Simulation summary

hexagonal Mn3GeAs2(10-12) surface (P6_3/mmc, #194) by r2SCAN meta-GGA -> surface energy 1.10 J/m2
triclinic GdIn6GaSe20(10-2) surface (P1, #1) by r2SCAN+rVV10 -> surface energy 0.20 J/m2